Simulation summary

compound  space group  theory  result
K2 O6 Pu1 Tl3  C2/m, no. 12  r²SCAN shifted to the HSE06 gap  RI (long-wavelength limit) 2.30; high-frequency dielectric constant 5.27; index of refraction at 589 nm 2.48; birefringence Δn at long wavelengths 0.071; birefringence value (Δn) at λ = 589 nm 0.093; optical absorption edge at 1 μm⁻¹ (direct transitions only) 2.52 eV
antifluorite K2PdCl6  -  r²SCAN shifted to the HSE06 gap  RI (long-wavelength limit) 2.03; high-frequency dielectric constant 4.14; index of refraction at 589 nm 2.22; optical absorption edge at 1 μm⁻¹ (direct transitions only) 2.82 eV; theoretical absorption onset energy minus bandgap 0.58 eV; optical absorption edge at 10 μm⁻¹ (direct transitions only) 2.96 eV